| Crystal | Symmetry | Case | Functional | Density of states within about 0.4 eV of the Fermi level [states/eV per atom] |
|---|---|---|---|---|
| BaMg3Ga2 | P-1 | - | AM05 | 0.471 |
| Pd13Tl9 | P-3m1 | neutral Pd vacancy (site 2 of 4), 44-atom cell | r2SCAN meta-GGA | 0.365 |
| Ca3Ir2B | C2/c | neutral B vacancy, 24-atom cell | HISS | 0.334 |
| Ag3Cu2Al5 | Cm | neutral aluminum vacancy (next to 4 Ag, 6 Al and 2 Cu), calculated in a cell of 30 atoms | PBEsol+D3(BJ) | 0.251 |
| Pt6Pd2Cu | P-6m2 | gallium at the platinum position (next to 3 Cu and 9 Pt), 16.7% Ga doping | r2SCAN meta-GGA | 1.007 |
| BaAg2BiAs | P4/nmm | strontium at the barium position, 1-in-8 replacement | r2SCAN meta-GGA | 0.247 |
| Nb2CuC | P63/mmc | - | r2SCAN+SOC | 0.622 |
| Cr4AlB6 | Cmmm | - | r2SCAN meta-GGA | 0.439 |
| LaIrGe2Si | I4mm | neutral antisite germanium on the silicon sublattice, calculated in a cell of 25 atoms | r2SCAN+D3(BJ) | 0.298 |
| Cu2PSe4 | I-42m | tellurium at the selenium position, 1-in-20 replacement | HSE06 hybrid DFT | 0.543 |
| Ta2CuS4 | P3m1 | nitrogen at the sulfur position (site 4 of 4), 1-in-16 replacement | DFT-LDA | 0.399 |
| Ti6Ir7Al16 | Fm-3m | neutral Ir vacancy (site 2 of 2), 29-atom cell | r2SCAN-L | 0.515 |